First-principles data

ilmenite-type TlSbO3 (#148), electron transport / r2SCAN + SOC / absolute Seebeck coefficient S(T = 600 K) at doping level N = 1e+18 cm⁻³: -705 uV/K / absolute Seebeck coefficient S(T = 600 K) at doping level N = 1e+19 cm⁻³: -507 uV/K / absolute Seebeck coefficient S(T = 600 K) at doping level N = 1e+20 cm⁻³: -308 uV/K / absolute Seebeck coefficient S(T = 600 K) at doping level N = 1e+21 cm⁻³: -118 uV/K
RbScO2 (#166), electron transport / HSE06 + SOC / absolute Seebeck coefficient S(T = 600 K) at doping level N = 1e+18 cm⁻³: -623 uV/K / absolute Seebeck coefficient S(T = 600 K) at doping level N = 1e+19 cm⁻³: -426 uV/K / absolute Seebeck coefficient S(T = 600 K) at doping level N = 1e+20 cm⁻³: -233 uV/K / absolute Seebeck coefficient S(T = 600 K) at doping level N = 1e+21 cm⁻³: -80 uV/K